Within r2SCAN+rVV10, a sheet of MnAsSe4 (C2/m) (2 layers) is found to have a DOS near EF (about ±0.2 eV) of 0.321 states/eV per atom, a near-EF spin polarization of -2.53 % and a highest spin moment of any atom of 3.238 Bohr magnetons. Within HISS, NiCaSb2 (P4/nmm) (remark: doubtful) is found to have a DOS near EF (about ±0.2 eV) of 0.384 states/eV per atom. The (100) surface of V10Co (C2/m) (10.4 Å film) was studied in r2SCAN+rVV10, where its DOS near EF (about ±0.2 eV) equals 1.165 states/eV per atom. the (110) Pt3Co7 surface (C2/m) (t_film = 14.0 Å) was studied in r²SCAN, where its DOS near EF (about ±0.2 eV) equals 0.784 states/eV per atom, its near-EF spin polarization equals -70.62 % and its highest spin moment of any atom equals 2.195 Bohr magnetons. Within HISS, the (11-20) RuLa surface (P63/mmc) (t_film = 4.9 Å) is found to have a DOS near EF (about ±0.2 eV) of 0.618 states/eV per atom. Within HSE06, ZnSc6Te2 (P-62m) is found to have a DOS near EF (about ±0.2 eV) of 0.716 states/eV per atom. Within LDA, GaZn2Ti3 (P4/mmm) is found to have a DOS near EF (about ±0.2 eV) of 0.979 states/eV per atom. Within optPBE-vdW, OsOF3 (Cmcm) (remark: doubtful) is found to have a DOS near EF (about ±0.2 eV) of 0.146 states/eV per atom. the (010) SnPt2SrAs surface (P21/m) (t_film = 8.9 Å) was studied in WC+SOC, where its DOS near EF (about ±0.2 eV) equals 0.527 states/eV per atom. Within BLYP, the (110) CuAu2Ta surface (P4/mmm) (t_film = 6.2 Å) is found to have a DOS near EF (about ±0.2 eV) of 0.578 states/eV per atom. Within r²SCAN, In2La6N (Fm-3m) is found to have a DOS near EF (about ±0.2 eV) of 0.752 states/eV per atom. Within LDA, the (10-11) Pt4Rh surface (R-3m) (t_film = 4.8 Å) is found to have a DOS near EF (about ±0.2 eV) of 1.791 states/eV per atom. A 2D form of Mo2WNb2S10 (Cm) (thickness 1 layer) was studied in r2SCAN+D3(BJ)-ATM, where its DOS near EF (about ±0.2 eV) equals 0.322 states/eV per atom. Within BEEF-vdW, the (010) surface of CuNi3Sn2Sb (Cm) (8.0 Å film) is found to have a DOS near EF (about ±0.2 eV) of 0.653 states/eV per atom. Within r²SCAN, the (010) surface of TiW3 (Immm) (8.9 Å film) is found to have a DOS near EF (about ±0.2 eV) of 0.915 states/eV per atom. Within r2SCAN+SOC, the (100) AuPtLaSi2 surface (P4/nmm) (t_film = 10.8 Å) is found to have a DOS near EF (about ±0.2 eV) of 0.474 states/eV per atom. the (110) Ir2TaZr surface (P4/mmm) (t_film = 10.5 Å) was studied in r2SCAN+SOC, where its DOS near EF (about ±0.2 eV) equals 0.876 states/eV per atom. the (10-10) RhIrTa surface (P63/mmc) (t_film = 11.4 Å) was studied in PBEsol, where its DOS near EF (about ±0.2 eV) equals 0.682 states/eV per atom. A film, in (001) orientation, of AlCu2 (thickness of about 11 Å, with substitution of the outermost Al by Sn) was studied in LDA (VWN), where its DOS near EF (about ±0.2 eV) equals 0.334 states/eV per atom. Within r²SCAN, the (100) GaPt8 surface (I4/mmm) (t_film = 8.3 Å) is found to have a DOS near EF (about ±0.2 eV) of 1.119 states/eV per atom. Within PBEsol, the (101) In4Rh5Mn surface (P4/mmm) (t_film = 6.2 Å) is found to have a DOS near EF (about ±0.2 eV) of 0.591 states/eV per atom, a near-EF spin polarization of 17.49 % and a highest spin moment of any atom of 3.489 Bohr magnetons. NbHf4C2N3 (Cm) was studied in PBEsol, where its DOS near EF (about ±0.2 eV) equals 0.289 states/eV per atom, its modulus of rigidity (Hill average) equals 185.3 GPa, its modulus of elasticity (Hill average) equals 453.9 GPa, its Poisson's ratio νH in the Hill approximation equals 0.225, its longitudinal wave velocity of the polycrystalline aggregate equals 6.449 km s⁻¹ and its polycrystalline transverse sound velocity equals 3.843 km s⁻¹. the (010) Ag2Mg5Ca surface (Immm) (t_film = 13.0 Å) was studied in optB88-vdW, where its DOS near EF (about ±0.2 eV) equals 0.526 states/eV per atom. the (110) Zn2TiMg surface (Fm-3m) (t_film = 11.1 Å) was studied in r2SCAN+D3(BJ), where its DOS near EF (about ±0.2 eV) equals 0.592 states/eV per atom. the (111) Ru6Nb2B surface (Fm-3m) (t_film = 18.2 Å) was studied in HSE12, where its DOS near EF (about ±0.2 eV) equals 0.276 states/eV per atom. Within r²SCAN, PdMgF4 (Cmmm) is found to have a DOS near EF (about ±0.2 eV) of 0.856 states/eV per atom. the (001) Ni8PtCo4 surface (C2/m) (t_film = 10.2 Å) was studied in PBEsol, where its DOS near EF (about ±0.2 eV) equals 1.409 states/eV per atom, its near-EF spin polarization equals -75.66 % and its highest spin moment of any atom equals 1.985 Bohr magnetons. Within HSE06, the (001) Ir4CaSi2 surface (P42/mnm) (t_film = 3.8 Å) is found to have a DOS near EF (about ±0.2 eV) of 0.533 states/eV per atom. NiPd5GeSi2 (Amm2) was studied in HSE03, where its DOS near EF (about ±0.2 eV) equals 0.176 states/eV per atom. the (010) Hf5C4N surface (Immm) (t_film = 6.9 Å) was studied in PBEsol, where its DOS near EF (about ±0.2 eV) equals 0.166 states/eV per atom. The (010) surface of YbPd2Si (Pnma) (6.9 Å film) was studied in HSE06, where its DOS near EF (about ±0.2 eV) equals 0.554 states/eV per atom. the (010) Sn2CuPdLa surface (P21/m) (t_film = 11.1 Å) was studied in r²SCAN, where its DOS near EF (about ±0.2 eV) equals 0.517 states/eV per atom.